Calculated properties

Sn2CGe(100) surface (No. 31), 7.8 Å film by DFT-LDA → EA 4.4 eV
gamma-LiAlO2(001) surface, 4.7 Å film by DFT (PBE) → EA 2.6 eV
rhombohedral LaOF(0001) surface, 6.7 Å film by HSE06@PBE → EA 0.9 eV
SnBiSbTe4 (No. 160), two-dimensional (2D) nanosheet, 1 layer by PBE+rVV10L (remark: doubtful) → EA 4.3 eV